[BEEF-vdW] (100) CrTa₅ surface in Cmmm, 9.2 Å thick (remark: doubtful: it includes the strain energy of another functional's geometry): surface energy = 2.49 J/m²
[DFT-HSE06] (010) PtSTe surface in P2₁/m, 13.6 Å thick (remark: doubtful: it includes the strain energy of another functional's geometry): surface energy = 0.94 J/m²
[MS-B86bl] (0001) Ir₃V surface in P6₃/mmc, 8.6 Å thick (remark: doubtful: it includes the strain energy of another functional's geometry): surface energy = 2.90 J/m²
[HSE12s] (101) AcBrO surface in P4/nmm, 11.1 Å thick (remark: doubtful: it includes the strain energy of another functional's geometry): surface energy = 0.79 J/m²